Ag2ZnSiS2Te2 (space group C2) / hybrid DFT (HSE06) / calculated Eg^dir 1.660 eV / median of the energy distribution of optical transitions 5.504 eV
ScHfTaO6 (space group P-31c), under biaxial strain of -2.25% in the (0001) plane / EV93 / calculated Eg^dir 4.092 eV
FeCuSn (space group Cmcm) / hybrid DFT (HSE06) / calculated bandgap 0.00 eV
BaPbTeO6 (space group P312) / DFT (r2SCAN) / mean atomic volume 16.6 Å³/atom
Ni5AlSe2 (space group I4/mmm) / rev-vdW-DF2 / frequency of the lowest Γ-point optical mode (negative values denote imaginary frequencies) 83.49 cm^-1 / R at 589 nm 62.41 % / index of refraction at 589 nm 2.440 / k at 589 nm 3.759 / index of refraction at 193 nm 1.634 / k at 193 nm 1.618
La4PtSe3 (space group Cmmm), +1% uniaxial strain along [010], other dimensions held / PET-OMAD-S (machine-learned potential) / energy relative to the unstrained structure 0.899 meV atom⁻¹ / σ_uniaxial (tensile > 0) 1.036 GPa
Co2VSi2 (space group I4/mmm) / MS1 / mean atomic volume 12.1 Å³/atom
SnZn5Se2Te4 (space group P3m1) / PBEsol0 / calculated Eg^dir 1.800 eV
Mo3VSe8 (space group P-6m2) / r2SCAN+D3(BJ) / mean atomic volume 20.5 Å³/atom
Ca3Bi2 (space group R-3c) / DFT (PBEsol) / theoretical density 4.724 g/cm3 / average nearest-neighbour interatomic distance 3.125 Å / lattice parameter along the a axis 8.135 Å / c 19.81 Å / mean distance between the calcium site and the 4 closest atoms 3.172 Å
HgCu8 (space group I4/mmm) / MS-B86bl (remark: doubtful: it includes the strain energy of another functional's geometry) / formation enthalpy 0.05 eV atom⁻¹
HfMoNb (space group P4/nmm) / PET-OMAD-S (machine-learned potential) / isotropic shear modulus μ (Hill approximation) 39.26 GPa / aggregate Young's modulus Y (VRH) 107.4 GPa / elastic stiffness constant C11 223.9 GPa / elastic stiffness constant C12 107.0 GPa / elastic stiffness constant C13 90.58 GPa / elastic stiffness constant C33 201.9 GPa